DFT results

Formula; Symmetry; Theory; Remark; Formation energy referenced to the I4mm phases of Cs2TcFCl5 and Tl2TcFCl5 [meV atom⁻¹]
CsTlTcFCl5; Imm2, #44; PBEsol; doubtful: the cell and its end members may not have kept one structure; 8.904